crystal, symmetry, system, method, remark, result
Y3Sc3Ta2O14, "C2, no. 5", cell parameters taken from Y3Lu3Ta2O14, HSE06, -, calculated E_g 5.1 eV
Mg2WO5, "Cmcm, no. 63", -, PET-OMat-S (machine-learned potential), -, Hill-averaged shear modulus G_H 63.19 GPa; Hill-averaged Young's modulus 161.6 GPa; Voigt-Reuss-Hill Poisson ratio ν_VRH 0.279; longitudinal acoustic velocity (polycrystalline average) 6.323 km s⁻¹; S-wave velocity of the polycrystalline material 3.502 km s⁻¹; θ_D^el 499.3 K
HfTa, "Pm-3m, no. 221", "-2.25% (001) biaxial strain, out-of-plane dimension fixed", HSE06, -, calculated E_g 0.0 eV
VPdPt, Fmm2, -, mBEEF, -, calculated E_g 0.0 eV
BeCu2HfTe4, I-4, -, PET-MAD-S 1.6 (machine-learned potential), -, bulk modulus 56 GPa
W2B (tungsten hemiboride), "I4/mcm, no. 140", at 6 gigapascals, r²SCAN, -, electronic DOS in a window of about ±0.2 eV centered on the Fermi energy 0.528 states/eV per atom
Pd4Cu3Sn2, C2/m, -1% biaxial strain in the (100) plane, SevenNet-l3i5 (machine-learned potential), -, E(ε) − E(0) 1.574 meV/atom; mean biaxial stress (tension positive) -1.631 GPa
LaYSc2O6, "P4/mmm, no. 123", -, PBEsol, -, calculated E_g^dir 2.503 eV
Mn2Fe3Al3, Pmmm, -, r²SCAN, -, electronic DOS in a window of about ±0.2 eV centered on the Fermi energy 0.501 states/eV per atom; spin polarization P close to the Fermi level -30.48 %; maximum local spin moment 3.035 Bohr magnetons
half-Heusler ErNiSb, -, -, r²SCAN, -, calculated E_g 0.0 eV
AlMoIrRh, "Pmmm, no. 47", -, PBEsol, -, mean atomic volume 14 Å³/atom
BaCaRuAlO6, "F-43m, no. 216", -, PBEsol, not the ground state, mean atomic volume 11 Å³/atom